Q: What does PW91 give for NbWGeSi3 in Amm2?
A: The density of states within about 0.2 eV of the Fermi level is 0.277 states/eV per atom.

Task: estimate the GGA-PBE result for Cs2Ni2Cl3I3 in Cm, #8 ([001] axis strained uniaxially by +0.5%).
Answer: volume 35 Å³ per atom

Task: estimate the GGA-PBE result for MnSnO4 in Cmmm.
Answer: net moment 0.5 μB per atom

Q: What does GGA-PBEsol give for Be2SeSO2 in R3m, #160?
A: The calculated band gap is 0.0 eV.